First-principles data

crystal & case & method & remark & result \\
\hline
HfS$_2$ (P-3m1) with 1.04% Br substitution for S (3.1×10²⁰ cm⁻³) & layered bulk, neutral dopants in a periodic supercell, undoped r2SCAN+rVV10 lattice parameters, without SOC & LAK on r2SCAN+rVV10 geometries & the same calculation in HSE06 missed its lab check & optical effective mass (undoped host with as many electrons in rigid bands) 0.700 m_e; unscreened plasma energy (undoped host with as many electrons in rigid bands) 0.782 eV \\
cubic BN (F-43m) with S on 6.25% of the N sites (5.3×10²¹ cm⁻³) & periodic array of neutral dopants, at the undoped r2SCAN lattice, no spin-orbit coupling & HSE06 on r2SCAN geometries & this method missed its lab check & optical effective mass (undoped host with as many electrons in rigid bands) 0.468 m_e; unscreened plasma energy (undoped host with as many electrons in rigid bands) 3.96 eV \\
Si-substituted GaAlAs$_2$ (P-4m2, 3.12% of As atoms replaced, dopant density 6.8×10²⁰ cm⁻³) & ordered alloy, neutral dopants in a periodic supercell, undoped r2SCAN lattice parameters, without SOC & TASK on r2SCAN geometries & the same calculation in HSE06 missed its lab check & optical effective mass (undoped host with as many holes in rigid bands) 0.479 m_e; unscreened plasma energy (undoped host with as many holes in rigid bands) 1.40 eV \\
GaP (F-43m) with Sn on 6.25% of the Ga sites (1.5×10²¹ cm⁻³) & periodic array of neutral dopants, at the undoped r2SCAN lattice, no spin-orbit coupling & LAK on r2SCAN geometries & the same calculation in HSE06 missed its lab check; the sampled k-points may miss some valleys & optical effective mass (undoped host with as many electrons in jellium) 0.431 m_e; unscreened plasma energy (undoped host with as many electrons in jellium) 2.22 eV \\
InAlP$_2$ (P-4m2) with 1.56% Te substitution for P (3.4×10²⁰ cm⁻³) & ordered alloy, neutral dopants in a periodic supercell, undoped r2SCAN lattice parameters, without SOC & LAK on r2SCAN geometries & the same calculation in HSE06 missed its lab check & optical effective mass (undoped host with as many electrons in rigid bands) 0.452 m_e; unscreened plasma energy (undoped host with as many electrons in rigid bands) 1.02 eV \\
heavily doped SiGe (F-43m) with 3.12% substitution of Si by V ([V] = 7.3×10²⁰ cm⁻³) & ordered alloy, neutral dopants in a periodic supercell, undoped r2SCAN lattice parameters, without SOC & LAK on r2SCAN geometries & the same calculation in HSE06 missed its lab check & optical effective mass (undoped host with as many holes in rigid bands) 0.334 m_e; unscreened plasma energy (undoped host with as many holes in rigid bands) 1.74 eV \\
2H-MoS2 (P63/mmc) with Re on 3.12% of the Mo sites (5.8×10²⁰ cm⁻³) & bulk layered crystal, periodic array of neutral dopants, at the undoped r2SCAN+rVV10 lattice, no spin-orbit coupling & TASK on r2SCAN+rVV10 geometries & the same calculation in HSE06 missed its lab check & optical effective mass (undoped host with as many electrons in rigid bands) 0.734 m_e; unscreened plasma energy (undoped host with as many electrons in rigid bands) 1.04 eV \\
Sb-substituted Si$_3$Ge (P-4m2, 1.04% of Si atoms replaced, dopant density 3.8×10²⁰ cm⁻³) & ordered alloy, periodic neutral dopants, site beside 2 Si and 2 Ge, undoped r2SCAN lattice, site symmetry mm2, no SOC & r2SCAN meta-GGA & the same calculation in HSE06 missed its lab check; another form is close in energy, and other methods may prefer it & optical effective mass (undoped host with as many electrons in rigid bands) 0.432 m_e; unscreened plasma energy (undoped host with as many electrons in rigid bands) 1.10 eV \\
2H polytype of MoS$_2$ (P63/mmc) with zirconium replacing 12.5% of the molybdenum (2.3×10²¹ dopant atoms per cm³) & layered bulk, neutral dopants in a periodic supercell, undoped r2SCAN+rVV10 lattice parameters, without SOC & r2SCAN on r2SCAN+rVV10 geometries & the same calculation in HSE06 missed its lab check & optical effective mass (undoped host with as many holes in rigid bands) 1.08 m_e; unscreened plasma energy (undoped host with as many holes in rigid bands) 2.42 eV \\
cubic SrTiO3 (Pm-3m) with H on 2.08% of the O sites (1.0×10²¹ cm⁻³) & periodic array of neutral dopants, at the undoped r2SCAN lattice, no spin-orbit coupling & LAK on r2SCAN geometries & the same calculation in HSE06 missed its lab check & optical effective mass (undoped host with as many electrons in rigid bands) 0.769 m_e; unscreened plasma energy (undoped host with as many electrons in rigid bands) 1.37 eV \\
BP (F-43m) with C on 6.25% of the B sites (2.7×10²¹ cm⁻³) & periodic array of neutral dopants, at the undoped r2SCAN lattice, no spin-orbit coupling & TASK on r2SCAN geometries & the same calculation in HSE06 missed its lab check & optical effective mass (undoped host with as many electrons in rigid bands) 0.418 m_e; unscreened plasma energy (undoped host with as many electrons in rigid bands) 2.97 eV \\
SiGe (F-43m) with Be on 6.25% of the Si sites (1.5×10²¹ cm⁻³) & ordered alloy, periodic array of neutral dopants, at the undoped r2SCAN lattice, no spin-orbit coupling & TASK on r2SCAN geometries & the same calculation in HSE06 missed its lab check & optical effective mass (undoped host with as many holes in rigid bands) 0.364 m_e; unscreened plasma energy (undoped host with as many holes in rigid bands) 3.33 eV \\
hexagonal 2H-MoSe$_2$ (P63/mmc) with Mo sites 4.17% occupied by Hf (6.7×10²⁰ dopants/cm³) & layered bulk, neutral dopants in a periodic supercell, undoped r2SCAN+rVV10 lattice parameters, without SOC & r2SCAN on r2SCAN+rVV10 geometries & the same calculation in HSE06 missed its lab check & optical effective mass (undoped host with as many holes in rigid bands) 1.00 m_e; unscreened plasma energy (undoped host with as many holes in rigid bands) 1.36 eV \\
F-43m SiGe containing 3.7×10²⁰ cm⁻³ of Tl_Si defects (1.56% of Si sites) & ordered alloy, neutral dopants in a periodic supercell, undoped r2SCAN lattice parameters, without SOC & r2SCAN meta-GGA & the same calculation in HSE06 missed its lab check & optical effective mass (undoped host with as many holes in rigid bands) 0.298 m_e; unscreened plasma energy (undoped host with as many holes in rigid bands) 1.30 eV \\
F-43m GaP containing 7.7×10²⁰ cm⁻³ of Te_P defects (3.12% of P sites) & periodic neutral impurities, r2SCAN lattice of the undoped host, spin-orbit coupling neglected & HSE06 on r2SCAN geometries & this method missed its lab check & optical effective mass (undoped host with as many electrons in rigid bands) 0.420 m_e; unscreened plasma energy (undoped host with as many electrons in rigid bands) 1.59 eV \\
GaP (F-43m) with a substitutional silicon concentration of 1.5×10²¹ cm⁻³ (6.25% of the phosphorus sublattice) & periodic neutral impurities, r2SCAN lattice of the undoped host, spin-orbit coupling neglected & r2SCAN meta-GGA & the same calculation in HSE06 missed its lab check & optical effective mass (undoped host with as many holes in rigid bands) 0.483 m_e; unscreened plasma energy (undoped host with as many holes in rigid bands) 2.10 eV \\